{"compound": "monoclinic manganese(II) metasilicate (MnSiO₃)", "space_group": "P2₁/c, #14", "method": "r2SCAN+U", "K_0 [GPa]": 83, "experiment": "bulk modulus 102 GPa (clinopyroxene P21/c)"}
{"compound": "(20-21) Mo₂Ni₃Si Laves phase surface", "method": "r2SCAN", "surface energy γ [J m⁻²]": 2.86}
{"compound": "orthorhombic Mg₂ZnO₃", "space_group": "Cmc2₁, #36", "method": "r2SCAN", "K_0 [GPa]": 132}
{"compound": "monoclinic Ag₂CdSiTeSe₃", "space_group": "Cm, #8", "method": "HSE06", "calculated band-gap energy [eV]": 1.18}
{"compound": "(0001) hexagonal SrIn₃ surface", "space_group": "P6₃/mmc, #194", "method": "PBEsol", "surface energy γ [J m⁻²]": 0.66}
{"compound": "monoclinic V₁₅MoC₈", "space_group": "Cm, #8", "method": "r2SCAN", "calculated density [g/cm3]": 6.09, "energy relative to competing phases [meV/atom]": 25, "cohesive energy [eV atom⁻¹]": 6.23, "electronic density of states at the Fermi level N(E_F) [per eV per atom]": 0.48}
{"compound": "trigonal InSbSe", "space_group": "P-3m1, #164", "system": "neutral In-site vacancy (V(In)), In-rich regime", "method": "r2SCAN+rVV10", "energy of formation [eV]": 1.23}
{"compound": "antiperovskite Nd₃TlN", "method": "r2SCAN", "K_0 [GPa]": 81}
{"compound": "Sc5Ru3", "space_group": "P63/mcm", "method": "r2SCAN", "calculated density [g/cm3]": 5.82, "energy relative to competing phases [meV/atom]": 93, "cohesive energy [eV atom⁻¹]": 5.33, "electronic density of states at the Fermi level N(E_F) [per eV per atom]": 0.67}
{"compound": "orthorhombic CaLu₂O₄", "space_group": "Pnma, #62", "system": "F at an interstitial site (Fᵢ)", "method": "r2SCAN", "relaxation volume of one F interstitial [Å3]": 6.0, "difference in total cell magnetic moment (with minus without one interstitial F atom) [Bohr magnetons]": 0.00}
{"compound": "antiperovskite Lu3InN", "space_group": "Pm-3m", "method": "r2SCAN", "G [GPa]": 80, "elastic modulus [GPa]": 190}
{"compound": "CuZr4S8", "space_group": "F-43m", "method": "r2SCAN", "formation enthalpy [eV atom⁻¹]": -1.67}